Calculated properties

Sr2MnGe2OS6 (P-421m), P substituting for O, 1 in 4 by DFT-r2SCAN (remark: not the ground state) => maximum atom-resolved spin moment 4.301 Bohr magnetons
N16ReSi11 (P1, No. 1) by DFT-PBEsol => maximum atom-resolved spin moment 0.441 Bohr magnetons
GdRbTe4 (P4/nbm, No. 125) by SCAN+rVV10 => maximum atom-resolved spin moment 6.895 Bohr magnetons
Ba2O6TaYb (I4/mmm, No. 139), neutral V_Ba defect, periodic cell with 30 atoms by DFT-r2SCAN (remark: doubtful) => maximum atom-resolved spin moment 1.043 Bohr magnetons
FeLa2LiO6 (R-3, No. 148) by vdW-DF2 (remark: not the ground state) => maximum atom-resolved spin moment 2.286 Bohr magnetons
MgV2P2O10 (C2/m) by TASK => maximum atom-resolved spin moment 1.162 Bohr magnetons
fluorite NpO2 by DFT-PBEsol => maximum atom-resolved spin moment 2.645 Bohr magnetons
K2NiO2 (110) (I4/mmm, No. 139), t_film = 5.5 Å by DFT-r2SCAN => maximum atom-resolved spin moment 1.333 Bohr magnetons
α-quartz O2Si, Re_Si defect, 1-in-9 replacement by DFT (LDA) (remark: doubtful: differences from other cells or methods may come from unequal k-meshes, smearings or other settings) => maximum atom-resolved spin moment 0.736 Bohr magnetons
K2TaRuO6 (Fm-3m) by DFT-HSE06 (remark: not the ground state) => maximum atom-resolved spin moment 2.047 Bohr magnetons
FeIO6Rb (11-20) (P312, No. 149), t_film = 10.1 Å by DFT-r2SCAN => maximum atom-resolved spin moment 3.194 Bohr magnetons
CrS3Sb (001) (Pnma, No. 62), t_film = 6.3 Å by r2SCAN+rVV10 => maximum atom-resolved spin moment 2.909 Bohr magnetons